Computed values

Calculations on TiSi3C4(11-20) (P3m1) (d_slab = 6.3 Å) with DFT (LDA) yield an electron affinity of 4.14 eV.
Calculations on C(N) in w-boron nitride (substitution level 1/18) with DFT (PBEsol) yield a substitution energy of 4.66 eV.
Calculations on the (10-11) surface of strontium aluminum silicide SrAl2Si2 (P-3m1) (d_slab = 9.8 Å) with DFT (PBEsol) yield a work function of 4.21 eV.
Calculations on S(C) in Ta4CN (P-3m1) (substitution level 1/4) with SCAN yield a density of states within about 0.4 eV of the Fermi level of 0.399 states/eV per atom.
Calculations on neutral V(As) (site 2 of 5) in Ga3Al3As5Sb (P3m1) (48-atom supercell) with r2SCAN+rVV10 (remark: doubtful: the moment doesn't fit the electron count, so bands are partly filled on this k-mesh) yield a net spin moment of the cell of 0.770 μB and a largest spin moment on one atom of 0.051 μB.
With DFT (r2SCAN), we obtain for neutral V(O) (site 3 of 8) in silicon dioxide (P1) (supercell of 24 atoms, under oxygen-rich conditions) (remark: doubtful: it includes the strain energy of another functional's geometry) a formation energy of 6.08 eV.
Calculations on the indium gallium antimonide In4GaSb5 (Imm2) with DFT (PBEsol) (remark: doubtful) yield a shear modulus (Hill average) of 19.28 GPa, a Young's modulus (Hill average) of 50.47 GPa, a Poisson's ratio (Hill average) of 0.309, a Vickers hardness (empirical estimate) of 2.911 GPa, a longitudinal speed of sound in a polycrystal of 3.512 km/s and a transverse speed of sound in a polycrystal of 1.846 km/s.
With DFT (PBE), we obtain for the yttrium scandium gallium nitride YSc4GaN6 (C2) a volume of 11.8 Å³ per atom.
Calculations on the (110) surface of ScInN2 (P4/mmm) (9.1 Å film) with hybrid DFT (HSE06) yield an ionization potential of 4.27 eV.
Calculations on a (110)-cut slab of Co-Ag-Al compound CoAgAl2 (thickness ≈ 8 Å, indices referred to the ordered cell) with DFT (PBEsol) yield a density of states within about 0.2 eV of the Fermi level of 0.494 states/eV per atom and a largest spin moment on one atom of 0.069 μB.
Calculations on a sheet of SbAs3N4 with DFT (PBE) yield an energy of mixing from AsN and SbN as such sheets of 8.226 meV/atom.
Calculations on the (11-20) surface of K2CdZnBi2 (P-6m2) (7.2 Å film) with hybrid DFT (HSE06) yield a calculated smallest direct gap of 0.770 eV.
With DFT (PBEsol), we obtain for the Ag-Cu-Al compound AgCuAl (P3m1) a density of states within about 0.4 eV of the Fermi level of 0.314 states/eV per atom.
Calculations on PdNiSeTe (P3m1) with PET-OMat-S (machine-learned potential) yield a lowest optical phonon at the zone centre (negative if imaginary) of 81.63 cm⁻¹.
With DFT (PBEsol), we obtain for the (110) surface of B2 KCl (Pm-3m) (10.6 Å film) an ionization potential of 5.56 eV. When KCl (Fm-3m) is measured, the ionisation energy is 8.72 eV (photoelectric threshold).
Calculations on the Pt-Ag compound PtAg3 (Pm-3m) with DFT (PBEsol) yield a lattice constant a of 4.008 Å.
With DFT (PBEsol), we obtain for GeSi2N4 (P2_1/m) a calculated band gap of 3.64 eV.
Calculations on GeHfSn4N8 (Pm) with PET-OMat-S+D3(BJ) (machine-learned potential) yield a highest zone-centre vibration of the computed cell of 812.4 cm⁻¹.
With HSE06@PBE, we obtain for the (100) surface of hafnium tin sulfide HfSnS4 (P2_1) (d_slab = 12.4 Å) a calculated band gap of 1.36 eV.
Calculations on a (11-20) film of CoPdNi (about 8 Å thick) with DFT (PBEsol) yield a lattice constant a of 4.488 Å, a lattice constant b of 6.202 Å, a mean distance to the nearest neighbour of 2.398 Å and a height between the outermost atoms of 6.758 Å.
With DFT (PBE), we obtain for niobium(IV) carbide(11-20) (P6_3/mmc) (d_slab = 6.2 Å) a density of states within about 0.2 eV of the Fermi level of 0.436 states/eV per atom.
With DFT (PBEsol), we obtain for the (010) surface of Pb5S4Se (Immm) (11.9 Å film) an ionization potential of 4.43 eV.
With DFT (PBE), we obtain for the (010) surface of tungsten manganese boride WMn2B4 (Immm) (d_slab = 4.6 Å) a mean distance to the nearest neighbour of 1.948 Å, a distance between the film's outermost nuclei of 3.206 Å and a shortest distance between two atoms of 1.755 Å.
With DFT (LDA), we obtain for neutral V(Ga) (site 3 of 4) in Ga4AsSb3 (R3m) (32-atom supercell, referenced to the pure elements) (remark: doubtful: it includes the strain energy of another functional's geometry) a formation energy of 2.02 eV.
With hybrid DFT (HSE06), we obtain for Na3As-type trisodium antimonide(0001) (d_slab = 14.2 Å) an electron affinity of 2.04 eV. When Na3Sb (P63/mmc) is measured, the electron affinity is 2.1 eV.
With DFT (LDA), we obtain for the (11-20) surface of barium silver arsenide BaAgAs (P6_3/mmc) (d_slab = 4.5 Å) a surface energy of 0.86 J/m².
With rev-vdW-DF2, we obtain for an isolated sheet of copper iron iodide CuFeI4 (P2/m) (2L) a density of states within about 0.2 eV of the Fermi level of 1.026 states/eV per atom, a spin polarisation near the Fermi level of -38.41 % and a largest spin moment on one atom of 3.415 μB.
Calculations on rutile stannic oxide(001) (d_slab = 4.8 Å) with DFT (PBEsol) yield a calculated smallest direct gap of 0.773 eV. Experimentally, bulk SnO2 (P42/mnm) has a band gap of 3.47 eV (298 K).
With DFT (r2SCAN), we obtain for HfZrSSe3 (P3m1) a calculated widest gap near the Fermi level of 0.548 eV and a calculated gap between filled and empty levels of 0.548 eV.
Calculations on KRbSn2O3 (R-3m) with DFT (LDA) yield a formation energy of -1.67 eV per atom.
Calculations on CoPdGeSi (P2_1) with DFT (PBEsol) yield a formation energy of -0.36 eV per atom.
With DFT (LDA), we obtain for Zr(Hf) in Hf2CSn MAX phase (6.25% Zr doping) (remark: doubtful) a density of states within about 0.4 eV of the Fermi level of 0.313 states/eV per atom.